compound, space group, system, method, remark, result
FePdNi4, C2/m, -, MACE-MPA-0 (machine-learned potential), without LO-TO splitting, ω_max(Γ) 242 cm-1
LiCa2AgCl6, R3, at 1.5 GPa, r2SCAN, -, median of the optical transition energies 9.810 eV
CaBAsO5, P3121, -, PBEsol, -, volume per atom 11.5 Å3/atom
Au₂AgCsSe₂, "C2/m, no. 12", -0.8% biaxial strain in the (001) plane, PBEsol, -, computed smallest valence-to-conduction band gap at the same k-point 1.786 eV